Calculated properties

At the HISS level, an interfacial N dangling bond backed by three Ga, with F added, in Si$_{3}$N$_{4}$ on the polar faces of GaN (Si$_{3}$N$_{4}$/GaN interface 2, nitrogen-polar (000$\bar{1}$) orientation of the GaN, 1.1 Å into the GaN) (remark: one site in one model; the site was built around H, so may be tight; a lower structure may be missing; the passivant doesn't stay bonded at the defect; the defect moves or rebonds away from this site; not checked against measurements) shows a final-minus-initial energy of the passivation reaction, exchanging atoms with molecular F$_{2}$, at E$_{F}$ = E$_{v}$ + E$_{g}$/2 of GaN of -1.70 eV and a reaction energy of passivation by HF with 1/2 H$_{2}$ released (negative if exothermic), E$_{F}$ at mid-gap of GaN of 1.34 eV.